Calculated properties

According to HSE06 hybrid DFT, the complex formed by substitutional F on the N site and substitutional Fe on the Ga site (F_N–Fe_Ga) in α-GaN (charge +1, spin 2, about Cs symmetry, nucleus: Ga with 4 N at 1.92 to 1.96 Å, 3.21 Å from the atom with the most spin, mean of 2 alike) (remark: the isotropic part lacks core polarization) has an isotropic hyperfine parameter a(⁶⁹Ga) of 13.4 MHz and a ⁶⁹Ga anisotropic hyperfine parameter b (A∥ = a + 2b) of 1.13 MHz.